DFT results

r2SCAN + SOC run on BaO3Zr (Imma), hole transport finished: Seebeck coefficient α for a doping density of 1e+18/cm³ at 900 K = 855 μV K⁻¹, Seebeck coefficient α for a doping density of 1e+19/cm³ at 900 K = 656 μV K⁻¹, Seebeck coefficient α for a doping density of 1e+20/cm³ at 900 K = 458 μV K⁻¹, Seebeck coefficient α for a doping density of 1e+21/cm³ at 900 K = 260 μV K⁻¹
r2SCAN run on Sr2ScSbO6 (C2/m) finished: static relative permittivity = 20; vs experiment: Sr2ScSbO6 (tetragonal): static permittivity 12.5 (at 1 MHz)
r2SCAN run on Cd2SiO4 (Fddd) finished: F_vib including zero-point energy at 50 K = 70 meV/atom, F_vib including zero-point energy at 100 K = 68 meV/atom, F_vib including zero-point energy at 200 K = 57 meV/atom, F_vib including zero-point energy at 298 K = 39 meV/atom, F_vib including zero-point energy at 600 K = -53 meV/atom, F_vib including zero-point energy at 1000 K = -230 meV/atom
r2SCAN run on Bi2CaHfO6 (R3) finished: vibrational frequency with the highest IR intensity = 280 cm-1, integrated intensity of the strongest infrared absorption band = 1826 km/mol, sum of infrared (IR) band intensities = 10178 km/mol, highest polar LO phonon frequency = 660 cm-1
r2SCAN run on ordered Ge0.3125Si0.6875 (P1) finished: max. longitudinal piezo coefficient e = 0.00 C/m2, maximum d_33 over all directions = 0.0 pC/N, max. shear d coefficient = 0.0 pC/N, magnitude of the hydrostatic piezoelectric strain constant = 0.0 pC/N, highest longitudinal piezoelectric coefficient g = 0.2 mV m/N, maximum thickness-mode electromechanical coupling coefficient k_t² = 0.0 %
r2SCAN run on Ag2SiO3 (P212121) finished: max. longitudinal piezo coefficient e = 0.15 C/m2, maximum d_33 over all directions = 3.3 pC/N, max. shear d coefficient = 17.6 pC/N, magnitude of the hydrostatic piezoelectric strain constant = 0.0 pC/N, highest longitudinal piezoelectric coefficient g = 40.9 mV m/N, maximum thickness-mode electromechanical coupling coefficient k_t² = 0.2 %
r2SCAN run on In2NTi2 (R-3m) finished: superconducting pairing gap = 0.54 meV, relative variation of the superconducting energy gap Δ = 120 %, London penetration depth λ_L = 66 nm, coherence length = 98 nm, γ (with electron-phonon mass enhancement) = 11 mJ/(K² mol of formula units), spin-summed density of states at the Fermi energy = 0.56 per eV per atom
r2SCAN run on Ga2S2Se2Zn (C2) finished: max. longitudinal piezo coefficient e = 0.14 C/m2, maximum d_33 over all directions = 1.6 pC/N, max. shear d coefficient = 2.8 pC/N, magnitude of the hydrostatic piezoelectric strain constant = 0.2 pC/N, highest longitudinal piezoelectric coefficient g = 20.0 mV m/N, maximum thickness-mode electromechanical coupling coefficient k_t² = 0.2 %